Task: estimate the PBE result for ScTaFe (space group Fmmm, No. 69).
Answer: calculated band gap 0.00 eV

Task: estimate the rVV10 result for a 2D slab of GeSb2S2Te2 (space group R3m, No. 160) (1L).
Answer: mean distance to the nearest neighbour 2.834 Å, height between the outermost atoms 10.95 Å and lattice constant a 4.111 Å